GGA-PBEsol gives Ni₆PdCo (P4/mmm) a net spin moment of 0.72 Bohr magnetons per atom. optB86b-vdW predicts that TiZnCd₂ (P4/mmm) (lattice fixed to that of TiZnIn₂) has a net spin moment of 0.00 Bohr magnetons per atom.